Within rev-vdW-DF2, solid Cu2(C10H19N2)2 (C10H19N2 has SMILES CC(C)(C)N=C1CCC(C)(C)[N-]1) (molecular solid, P21/c, 2 f.u. per primitive cell) (remark: this method missed its lab check on differences between like compounds; melting and decomposition are ignored; this method overstates metal-organics' vapor pressures, on average over tenfold; this functional's sublimation energies depend on the pseudopotentials) is found to have a log10 of the vapor pressure in Pa at 200 °C of 0.6.

Within r2SCAN-D4//rev-vdW-DF2, solid Mn(C3HF4)(CO)5 (C3HF4 has SMILES FC(F)=[C-]C(F)F) (molecular solid, P21/c, 4 f.u. per primitive cell) (remark: the same calculation in rev-vdW-DF2 missed its lab check on differences between like compounds; melting and decomposition are ignored; this method overstates metal-organics' vapor pressures, on average over tenfold) is found to have a log10 of the vapor pressure in Pa at -50 °C of -1.6, a log10 of the vapor pressure in Pa at 0 °C of 1.9, a log10 of the vapor pressure in Pa at 25 °C of 3.2, a log10 of the vapor pressure in Pa at 50 °C of 4.3 and a temperature at which the vapour pressure of the solid reaches 1 Torr of 277 K.